FrCuAs(010) slab (C2/m, #12), slab thickness = 8.3 Å by GGA-PBEsol → ionization potential 3.80 eV